DFT results

Compound	Space group	Functional	Remark	Top optical phonon [cm-1]
GaY<sub>3</sub>N<sub>4</sub>	P-43m	DFT-PBE	without LO-TO splitting	563